{"compound": "InGaAsSb", "space_group": "R3m", "system": "(0001) in-plane biaxial strain of +3%", "method": "PBE+D3(BJ)", "N(E) within ~0.2 eV of E_F [states/eV per atom]": 0.090}
{"compound": "Ti3Nb2VN6", "space_group": "Amm2", "method": "rev-vdW-DF2", "cell volume per atom [Å^3/atom]": 10}
{"compound": "Fe3GaBi", "space_group": "R-3m", "system": "+1.6% biaxial strain in the (0001) plane", "method": "PET-OMat-S (machine-learned potential)", "cell volume per atom [Å^3/atom]": 16}
{"compound": "ordered Cd0.5Zn0.5Sb2", "space_group": "F222", "method": "r2SCAN meta-GGA", "remark": "without LO-TO splitting", "highest optical phonon frequency at Γ [cm-1]": 177}